Computed values

Compound & Symmetry & Method & Result \\
\hline
Sr$_2$P$_7$Br & P2$_1$3 & r²SCAN & P 3p orbital occupancy per atom 3.6; Br 4p orbital occupancy per atom 5.7; bromine 4p band centre (filled states only, valence band top at zero) -2.45 eV \\
C$_{14}$H$_{17}$Cl$_3$CuN$_2$O$_2$ & P-1 & r2SCAN+rVV10 & C 2p orbital occupancy per atom 2.7; carbon 2p band centre (filled states only, valence band top at zero) -5.23 eV; O 2p orbital occupancy per atom 4.7; oxygen 2p band centre (filled states only, valence band top at zero) -4.78 eV; Cl 3p orbital occupancy per atom 5.1; chlorine 3p band centre (filled states only, valence band top at zero) -4.01 eV \\
CaLa$_3$Ga$_2$ & Pmc2$_1$ & r²SCAN & Ga 4p orbital occupancy per atom 2.4; centroid of the occupied Ga 4p PDOS (E$_F$ = 0) -1.34 eV \\
VRh$_4$Zn$_2$In & P4/mmm & r²SCAN & V 3d orbital occupancy per atom 3.7; centroid of the occupied V 3d PDOS (E$_F$ = 0) -2.93 eV; Rh 4d orbital occupancy per atom 8.5; centroid of the occupied Rh 4d PDOS (E$_F$ = 0) -2.93 eV; Zn 3d orbital occupancy per atom 10; centroid of the occupied Zn 3d PDOS (E$_F$ = 0) -7.44 eV \\
ZrTi$_2$Sb$_3$ & Pmc2$_1$ & r²SCAN & Sb 5p orbital occupancy per atom 3.7; centroid of the occupied Sb 5p PDOS (E$_F$ = 0) -2.96 eV \\
Mg2Hf2Ir3 & R-3m & r²SCAN & Hf 5d orbital occupancy per atom 3.1; centroid of the occupied Hf 5d PDOS (E$_F$ = 0) -3.03 eV; Ir 5d orbital occupancy per atom 8.2; centroid of the occupied Ir 5d PDOS (E$_F$ = 0) -2.80 eV \\
ordered Mo$_2$In$_{0.5}$Ga$_{0.5}$C & P-6m2 & r²SCAN & Mo 4d orbital occupancy per atom 5.2; centroid of the occupied Mo 4d PDOS (E$_F$ = 0) -3.41 eV; In 5s orbital occupancy per atom 1.0; centroid of the occupied In 5s PDOS (E$_F$ = 0) -6.39 eV; In 5p orbital occupancy per atom 2.1; centroid of the occupied In 5p PDOS (E$_F$ = 0) -3.87 eV \\
Zr$_4$FeRu$_3$ & P4/mmm & r²SCAN & Zr 4d orbital occupancy per atom 2.9; centroid of the occupied Zr 4d PDOS (E$_F$ = 0) -2.69 eV; Fe 3d orbital occupancy per atom 6.9; centroid of the occupied Fe 3d PDOS (E$_F$ = 0) -1.66 eV; Ru 4d orbital occupancy per atom 7.4; centroid of the occupied Ru 4d PDOS (E$_F$ = 0) -2.71 eV \\
CsLaS$_2$ & R-3m & r2SCAN+rVV10 & Cs 5p orbital occupancy per atom 6.0; cesium 5p band centre (filled states only, valence band top at zero) -7.53 eV; La 5d orbital occupancy per atom 1.7; La 4f orbital occupancy per atom 0.2; lanthanum 4f band centre (filled states only, valence band top at zero) -0.48 eV; S 3p orbital occupancy per atom 4.9 \\
Y$_2$Ti$_4$O$_{11}$ & C2/c & r²SCAN & Y 4d orbital occupancy per atom 1.1; yttrium 4d band centre (filled states only, valence band top at zero) -2.52 eV; Ti 3d orbital occupancy per atom 2.0; titanium 3d band centre (filled states only, valence band top at zero) -2.80 eV; O 2p orbital occupancy per atom 4.9; oxygen 2p band centre (filled states only, valence band top at zero) -1.96 eV \\
Z phase (CrNbN) & - & r²SCAN & Cr 3d orbital occupancy per atom 5.0; centroid of the occupied Cr 3d PDOS (E$_F$ = 0) -2.37 eV; Nb 4d orbital occupancy per atom 3.6; centroid of the occupied Nb 4d PDOS (E$_F$ = 0) -4.06 eV; N 2p orbital occupancy per atom 4.1; centroid of the occupied N 2p PDOS (E$_F$ = 0) -5.95 eV \\
V$_2$Au$_3$Sb$_4$ & P6$_3$/mmc & r²SCAN & Sb 5p orbital occupancy per atom 3.5; centroid of the occupied Sb 5p PDOS (E$_F$ = 0) -3.55 eV \\
Rh$_2$MnIn & Fm-3m & r²SCAN & Rh 4d orbital occupancy per atom 8.5; centroid of the occupied Rh 4d PDOS (E$_F$ = 0) -2.33 eV; Mn 3d orbital occupancy per atom 5.4; centroid of the occupied Mn 3d PDOS (E$_F$ = 0) -2.85 eV; In 5s orbital occupancy per atom 1.2; centroid of the occupied In 5s PDOS (E$_F$ = 0) -6.46 eV \\
AgPdAuF$_6$ & P4$_2$nm & r²SCAN & Ag 4d orbital occupancy per atom 9.8; silver 4d band centre (filled states only, valence band top at zero) -1.34 eV; Pd 4d orbital occupancy per atom 7.8; palladium 4d band centre (filled states only, valence band top at zero) -3.76 eV; Au 5d orbital occupancy per atom 9.6; gold 5d band centre (filled states only, valence band top at zero) -1.30 eV \\
Zr2CoIr3Si4 & P-4m2 & r²SCAN & Zr 4d orbital occupancy per atom 3.0; centroid of the occupied Zr 4d PDOS (E$_F$ = 0) -2.39 eV; Co 3d orbital occupancy per atom 8.0; centroid of the occupied Co 3d PDOS (E$_F$ = 0) -1.76 eV; Ir 5d orbital occupancy per atom 8.1; centroid of the occupied Ir 5d PDOS (E$_F$ = 0) -3.69 eV \\
Mn$_7$Sn(PO$_4$)$_{12}$ & P1 & r2SCAN+U & P 3p orbital occupancy per atom 1.0; centroid of the occupied P 3p PDOS (E$_F$ = 0) -5.14 eV; O 2p orbital occupancy per atom 4.9; centroid of the occupied O 2p PDOS (E$_F$ = 0) -2.95 eV \\
YFeSn$_3$ & Cmmm & r²SCAN & Sn 5p orbital occupancy per atom 2.8; centroid of the occupied Sn 5p PDOS (E$_F$ = 0) -3.16 eV \\
RbPdU$_2$S$_4$ & Cmcm & r²SCAN & Rb 4p orbital occupancy per atom 6.0; centroid of the occupied Rb 4p PDOS (E$_F$ = 0) -11.60 eV; Pd 4d orbital occupancy per atom 9.2; centroid of the occupied Pd 4d PDOS (E$_F$ = 0) -2.90 eV; U 6d orbital occupancy per atom 2.3; U 5f orbital occupancy per atom 3.0 \\
ScBe$_{13}$ & Fm-3c & r²SCAN & Sc 3d orbital occupancy per atom 1.7; centroid of the occupied Sc 3d PDOS (E$_F$ = 0) -2.00 eV \\
C$_{10}$H$_{16}$ClN$_3$O$_3$ & P-1 & r2SCAN+rVV10 & C 2p orbital occupancy per atom 2.8; carbon 2p band centre (filled states only, valence band top at zero) -5.52 eV; H 1s orbital occupancy per atom 0.6; hydrogen 1s band centre (filled states only, valence band top at zero) -6.19 eV; O 2p orbital occupancy per atom 4.6; oxygen 2p band centre (filled states only, valence band top at zero) -4.12 eV \\
C$_{16}$H$_{13}$N$_3$S & P-1 & r2SCAN+rVV10 & C 2p orbital occupancy per atom 2.7; carbon 2p band centre (filled states only, valence band top at zero) -5.03 eV; H 1s orbital occupancy per atom 0.6; hydrogen 1s band centre (filled states only, valence band top at zero) -5.73 eV; N 2p orbital occupancy per atom 3.7; nitrogen 2p band centre (filled states only, valence band top at zero) -4.27 eV \\
Mg4Rh2SnSi & P-6m2 & r²SCAN & Si 3p orbital occupancy per atom 3.5; centroid of the occupied Si 3p PDOS (E$_F$ = 0) -3.07 eV \\
Ba$_2$Ga$_3$Te$_6$O$_{16}$F$_5$ & P4/mbm & r²SCAN & F 2p orbital occupancy per atom 5.6; fluorine 2p band centre (filled states only, valence band top at zero) -3.32 eV \\
K$_3$BiO$_4$ & P-1 & r²SCAN & O 2p orbital occupancy per atom 5.1; oxygen 2p band centre (filled states only, valence band top at zero) -1.17 eV \\